Computed values

Crystal & Case & Method & Remark & Result \\
\hline
zincblende Si0.5Ge0.5 & B_i defect, an ordered alloy, charge 0, spin 1/2, about Cs symmetry, nucleus: Si with 4 Ge at 2.37 to 2.40 Å, 5.5 Å from the atom with the most spin, mean of 2 alike & r2SCAN on HSE06 geometries & this charge is never the stable one; the isotropic part lacks core polarization & ²⁹Si isotropic hyperfine coupling constant -22.3 MHz; ²⁹Si anisotropic hyperfine parameter b (with A∥ = a + 2b) -1.46 MHz \\
gaseous (cyclopentadienyl)tris(dimethylamido)titanium (TiCp(NMe2)3) & Ti atom (bonded to 3 N and 5 C), isolated molecule & r2SCAN+rVV10 & - & minimum Ti–N bond length 1.93 Å; maximum Ti–N bond length 1.94 Å; minimum Ti–C bond length 2.40 Å; maximum Ti–C bond length 2.44 Å \\